First-principles data

| Crystal | Case | Functional | Mean in-plane Young's modulus of the sheet [N/m] |
|---|---|---|---|
| indium monoselenide | freestanding sheet | PET-MAD-S 1.6 (machine-learned potential) | 50.48 |